First-principles data

When a neutral vacant Ti site in TiZrBa₂O₆ in Fm3̄m, #225 (40-atom supercell, referenced to the pure elements) is calculated with DFT-PBE (remark: doubtful: it includes the strain energy of another functional's geometry), the defect formation energy is 14.86 eV.
We ran DFT-PBEsol on a neutral Ga vacancy (site 1 of 2) in Ga2Al3P5 in Cm (30-atom cell, from the pure elements) (remark: doubtful) and found that its defect formation energy is 4.72 eV.
We ran DFT-PBE on a neutral Sn vacancy in GeSi2C2Sn in P3m1 (24-atom cell, from the pure elements) and found that its defect formation energy is 3.59 eV.
We ran MACE-MPA-0 (machine-learned potential) on a neutral vacant Ti site in TiHfN in Pmn2₁, #31 (24-atom supercell, referenced to the pure elements) and found that its defect formation energy is 3.38 eV.
When a neutral vacant Se site in AlGaCu₂Se₄ in I4̄, #82 (32-atom supercell, referenced to the pure elements) is calculated with PBE+D3(BJ) (remark: doubtful: it includes the strain energy of another functional's geometry), the defect formation energy is 2.90 eV.
When a neutral In-on-Ga antisite defect (site 3 of 4) in AlGa₄InN₆ in P3m1, #156 (36-atom supercell, referenced to the pure elements) is calculated with DFT-PBE, the defect formation energy is 1.34 eV.
When a neutral vacant Te site in Hf₂S₃Te in P3m1, #156 (24-atom supercell, referenced to the pure elements) is calculated with PBE+D3(BJ), the defect formation energy is 2.87 eV.
When a neutral Cu interstitial in phenacite-type Ge₃N₄ (28-atom host supercell, Ge-rich regime) is calculated with DFT (LDA), the defect formation energy is 3.25 eV.